1. SiO2(101) (α-cristobalite, 4.9 single silanols/nm²), reaction Y-O-H* + Ti(OMe)4 → Y-O-Ti(OMe)3* + MeOH (next cycle's ligand exchange; following O-H* + YCp3 → O-Y(C5H5)2* + CpH and then O-Y(C5H5)2* + H2O → O-Y(C5H5)(OH)* + CpH and then O-Y(C5H5)(OH)* + H2O → O-Y(OH)2* + CpH; the grafted Y is bonded to three O and one OH of the surface), 1.63 nm² cell: HSE06-D3(BJ)//r2SCAN+rVV10 (remark: a surface group had already gained or lost an atom, unlike in the equation; the reference surface relaxed to a lower form; the starting fragment isn't quite the equation's) computed energy gap of the unreacted thin slab including surface states 6.47 eV, highest occupied orbital energy E_HOMO of the unreacted slab (vacuum level at zero) -7.66 eV, lowest unoccupied energy level of the starting slab with respect to vacuum -1.19 eV, computed thin-slab Eg at the TS including surface states 5.94 eV, computed thin-slab band gap with surface states for the product surface after any gaseous product has desorbed 6.22 eV, post-reaction HOMO level of the slab relative to E_vac (any gaseous by-product removed) -7.56 eV
2. thermal ALD of Rh on Rh(100) from alternating pulses of (η5-C5H5)Rh(CO)2 and HCOOH, doses: 10 Pa for 2 s then 100 Pa for 10 s, with 5 s purges: a mean-field microkinetic model on r2SCAN+rVV10//rev-vdW-DF2 (worse than guessing on published processes) (remark: this model missed its lab check; the precursor already loosens a ligand as it lands; the model has no sink for the precursor's carbon, so any that stays limits growth; saturation is unsure, as dense layers rebuild the surface; self-limited growth, with solid C favoured) net Rh loading per cycle at T = 400 °C 2.1 atoms/nm²
3. non-polar orthorhombic (Pbcn) HfO2 with Al on 6.25% of the cation sites and Ta on 6.25% of the cation sites, clamped to the polar phase's (001) plane at -2% biaxial strain, in its own lowest orientation, one quasi-random Hf28Al2Ta2O64 cell: DFT-PBEsol (remark: not checked against measurements) film energy relative to the polar orthorhombic phase (Pca2_1) film -7.8 meV per formula unit
4. regular network Si-O bond near the interface of a-SiO2 with an a-Al2O3 overlayer, 0.4 Å into the amorphous Al2O3 from interface 1, total charge 0, reaction: Si-O + HF → Si-F + H-O: r2SCAN+rVV10 (remark: one path at one site in one model; an end point may not be fully relaxed; not checked against measurements) Ea (forward) 1.96 eV, reverse reaction barrier 0.77 eV, ΔE = E_final − E_initial 1.19 eV
5. aqueous H2O2–F⁻ oxidation of the Si–Si bond of SiF3–SiH3 as a molecular model of silicon, 3 further explicit waters, etchant at 1 mol/L, its parts already together, an alternative to the lowest path found, multistep oxidation: PBE0-D3(BJ)/SMD//B3LYP-D4 (remark: this method missed its lab check) overall free-energy barrier ΔG‡ (25 °C, largest climb from the reactants or any earlier minimum) 27.0 kJ/mol
6. a-In-Ga-O (cation ratio In:Ga = 1:1), O atom (neighbours Ga at 1.82 Å (which has 4 O), Ga at 1.84 Å (4 O), In at 2.24 Å (6 O); 1.98 Å from the defect) at an O vacancy (charge +2; the missing O was bonded to 1 In and 2 Ga; nearest metals Ga at 2.2 Å, Ga at 2.3 Å, In at 2.5 Å, Ga at 2.8 Å and Ga at 3.6 Å), 1 eV broadening, energy scale calibrated to ZnO's measured peak: LAK with a full core hole on r2SCAN geometries (remark: such values missed their lab check; a learned potential made the glass) onset energy of the oxygen K-edge NEXAFS spectrum at the 0.25 Mb level 532.47 eV, O K-edge XAS intensity-weighted average energy (IWAE, 528–548 eV) 538.70 eV, position of the 1st of 2 absorption peaks at the O K edge 534.5 eV, energy of the 2nd of 2 peaks in the O K-edge XANES 537.8 eV
7. MoSi2 [I4/mmm], free-standing (101) slab, 1.19 nm thick,, 12 atomic layers, both faces Si-terminated and cut 0.99 Å above the next Mo layer, with 7.4 Cl atoms/nm² adsorbed in an ordered layer on the top face: RPBE on rescaled r2SCAN geometries (remark: not checked against measurements; the adsorbed atoms are so close that they probably repel and overlap) adsorption energy per Cl atom relative to ½ Cl2 (negative = bound, no ZPE) -1.94 eV
8. a-In-Ga-O (cation ratio In:Ga = 1:5), O atom (bonded to 3 Ga; 3.11 Å from the defect) at interstitial H (charge -1; as a hydroxyl; nearest metals Ga at 2.3 Å, Ga at 2.5 Å, Ga at 2.6 Å, Ga at 2.7 Å and Ga at 2.9 Å): DFT (r2SCAN) (remark: such values missed their lab check; a learned potential made the glass; metals trap two of the electrons, and in HSE06 such forms are almost never as stable as charge +1; includes a lasting rearrangement of the glass) ¹⁷O C_Q 5.98 MHz, EFG asymmetry parameter η 0.29
9. In_Si near the a-SiO2/a-InGaZnO4 interface, 5.8 Å into the amorphous SiO2 from interface 2, at a site bonded to 4 O: DFT (r2SCAN) (remark: one site in one model; shallow levels aren't counted) preferred charge state for a Fermi level at the valence band top of amorphous InGaZnO4 2 e, stable charge q with the Fermi energy at the amorphous InGaZnO4 conduction-band edge -1 e
10. beta-SiC, Li at the C position (Li_C), charge +1, 2 unpaired electrons, Li relaxed off the site, like an interstitial beside a vacancy, no free-carrier scattering, 1e20 defects/cm³, 300 K, relaxation-time approximation: r2SCAN + T-matrix and Boltzmann transport (remark: this method missed its lab check on dopants that give free carriers; the defect's scattering is probably a little low; leaves out scattering by the defect's spin or reorientation; may not be converged in the phonon mesh; rough, as a distortion around the defect is nearly unstable) vibrational frequency below which modes carry 50% of the phonon heat flux 6.8 THz, phonon mean-free-path threshold below which 50% of heat conduction occurs 48 nm
11. gallium-doped tetragonal ZrO2 (space group P42/nmc) with Ga on 6.25% of its cation sites and compensating vacancies on 1.56% of its O sites, clamped to the polar phase's (001) plane at 0% biaxial strain, in its own lowest orientation, one quasi-random Zr30Ga2O63 cell: r2SCAN+rVV10 (remark: this method missed its lab check) film energy relative to the polar orthorhombic phase (Pca2_1) film -0.5 meV per formula unit
12. fluorinated α-Al2O3(0001), with 15.3 F per nm², ligand transfer F* + Al(CH3)3 → CH3* + AlF(CH3)2, which hands CH3 to a top Al atom (originally bonded to 3 O and 3 F; already with 2 CH3 in place of as many F), 1.37 nm² cell: rev-vdW-DF2//r2SCAN+rVV10 (remark: not checked against measurements; a surface atom is also pulled from its site; other bonds change too) ΔE_rxn (separated reactants → separated products) 1.15 eV, reaction energy before product desorption, relative to the separated reactants 0.26 eV, E_des of the gaseous product 0.88 eV